First-principles data

compound	space group	case	observed	theory	remark	result
bare Rh(111)	-	surface Rh atom (bonded to 9 Rh, and to N and Ta of the adsorbate; 0.3 Å above the adsorbate-free surface's top heavy atom) beside intact adsorbed Ta(NMe2)5, coverage 1.01 per nm²	-	PBEsol ΔSCF on r2SCAN+rVV10 geometries	its lab check passed, but had no case like this; at best metastable, as a reacted form is lower	E_B(Rh 3d5/2) (E_F = 0, calibrated to one experimental line) 307.19 eV; Rh 3d5/2 BE shift from the substrate signal -0.02 eV
gaseous As(SH)3⁻	-	doublet, anion of: tris(sulfanyl)arsine	-	ωB97X-D3(BJ)	-	zero-point vibrational energy 0.742 eV; lowest vibrational frequency in the harmonic approximation 32 cm⁻¹; highest harmonic vibrational frequency 2747 cm⁻¹
Mo(CO)2 adsorbed on Mo(110)	-	-	-	r2SCAN+rVV10//rev-vdW-DF2	the same calculation in rev-vdW-DF2 missed its lab check	formation energy relative to Mo(s), CH4(g), H2O(g) and H2(g) 2.27 eV
amorphous Ga-Zn oxide (Ga:Zn = 1:2)	-	O atom (bonded to 2 Ga and 1 Zn at 1.82 to 1.95 Å), defect-free, quenched sample 2	-	r2SCAN	such values missed their lab check; a learned potential made the glass	¹⁷O C_Q 5.01 MHz; η_Q 0.69
an isolated pair of neutral Al and Se atoms	-	lowest electronic state found, relative to the separate atoms	-	scalar-relativistic LDA	not checked against measurements	V(r = 0.5 Å) 893.4 eV; V(r = 0.7 Å) 296.5 eV; V(r = 0.8 Å) 177.6 eV; V(r = 0.9 Å) 111.6 eV; V(r = 1 Å) 72.82 eV; V(r = 1.1 Å) 48.26 eV
bare (0001)-oriented ruthenium surface	-	surface Ru atom (bonded to 9 Ru, and to N of the adsorbate; 0.1 Å above the adsorbate-free surface's top heavy atom) beside intact adsorbed tBuNH2, coverage 0.99 per nm²	-	r2SCAN on r2SCAN+rVV10 geometries	-	ground-state Bader charge of Ru 0.10 e; Q_Bader of Ru (final state, incl. core-hole charge) -0.18 e
P21/c-phase HfO2 with 12.5% of cation sites La, 6.25% of cation sites Ge and 3.12% of O sites vacant to compensate charge	-	stress-free, one quasi-random Hf26La4Ge2O62 cell	-	r2SCAN+rVV10	the monoclinic phase is strongly distorted	effective coordination number around O 3.1; mean bond distance of O to its bonded neighbours 2.110 Å
InSb (indium(III) antimonide)	F-43m	substitutional Mg on the In site at the (111) intrinsic stacking fault, charge -1, relative to its site in the bulk on the polar fault's lower-energy side	-	HSE06 on r2SCAN geometries (VASP)	not checked against measurements; uncertain by about 0.005 eV from the potential step across the fault	site energy at 0.5 Å from the fault center toward the cation face (hexagonal stacking) -0.003 eV; site energy at 3.3 Å from the fault center toward the anion face (hexagonal stacking) -0.012 eV
RuSi (ruthenium monosilicide)	Pm-3m	free-standing [100] nanowire (d = 0.81 nm), 12 atoms per repeat, as Ru6Si6, 300 K, current along the wire	-	RPBE on rescaled r2SCAN geometries	not checked against measurements; functionals differ widely on its moments; its moments gain little, and may vanish with more k-points	ballistic conductance G_b 6.19 G₀; ballistic conductance normalised to cross-sectional area 0.920 ×10¹⁵ S/m²; (G_bal/A)/(G_bal/A)_bulk 2.07; relative conductivity σ/σ_bulk (constant-τ approximation, same τ for both) 0.756
rock-salt scandium mononitride	-	-	formation enthalpy -297.9 kJ/mol, or -1.544 eV/atom (NaCl type, 298 K)	optB88-vdW//rev-vdW-DF2	not checked against measurements	ΔE_f -2.2 eV atom⁻¹
gas-phase dissociation RhMe⁺ → Rh + CH3⁺	-	-	-	ωB97M-V//ωB97X-D3(BJ)	not checked against measurements; a ground state's spin is unsure; an atom's spin-orbit lowering may be too small	dissociation energy at 0 K 4.50 eV
NiAl (nickel monoaluminide)	Pm-3m	substitutional boron on the nickel site	-	r2SCAN	-	relaxation volume in a 216-site supercell -2.7 Å³; minimum interatomic distance between the defect atom and Al 2.44 Å; Bader net charge of the boron atom forming the defect -1.97 e